{"compound": "amorphous InGaZnO4 of low density (5.24 g/cm³)", "system": "O atom (bonded to 1 In, 1 Ga and 1 Zn; 3.55 Å from the defect) at interstitial H (charge -1; as a hydroxyl; nearest metals Zn at 2.4 Å, In at 2.6 Å, In at 3.0 Å, Ga at 3.2 Å and Ga at 3.2 Å)", "method": "LAK on r2SCAN geometries", "remark": "such values missed their lab check; a learned potential made the glass; metals trap two of the electrons, and in HSE06 such forms are almost never as stable as charge +1; includes a lasting rearrangement of the glass", "C_Q(¹⁷O) [MHz]": 5.31}